First-principles data

O/Os(0001) after exposure to 30 L of O₂ at 200 K by BEEF-vdW (VASP) -> adsorption energy of the last O atoms -1.43 eV, mean O adsorption energy -1.97 eV
O/Ti(0001) after exposure to 10 L of O₂ at 450 K by r2SCAN (VASP) -> adsorption energy of the last O atoms -6.36 eV, mean O adsorption energy -6.32 eV
oxygen on a monolayer of Ru on Pt(111), after 30 L of O2 at 400 K by BEEF-vdW (VASP) -> adsorption energy of the last O atoms -2.13 eV, mean O adsorption energy -2.52 eV
O/Zr(0001) after exposure to 13.2 L of O₂ at 300 K by BEEF-vdW (VASP) -> adsorption energy of the last O atoms -4.60 eV, mean O adsorption energy -5.43 eV
O adsorbed on monolayer Rh on Pt(111) after exposure to 300 L of O₂ at 600 K by BEEF-vdW (VASP) -> adsorption energy of the last O atoms -1.44 eV, mean O adsorption energy -1.82 eV
O/Pt(111) after exposure to 3 L of O₂ at 250 K by the mean of r2SCAN and BEEF-vdW (remark: a saddle wasn't confirmed) -> adsorption energy of the last O atoms -1.08 eV, mean O adsorption energy -1.08 eV
O adsorbed on monolayer Pd on Au(111) after exposure to 3 L of O₂ at 350 K by r2SCAN (VASP) -> adsorption energy of the last O atoms -1.59 eV, mean O adsorption energy -1.55 eV
oxygen on Ir(111), after 41 L of O2 at 255 K by BEEF-vdW (VASP) -> adsorption energy of the last O atoms -1.14 eV, mean O adsorption energy -1.28 eV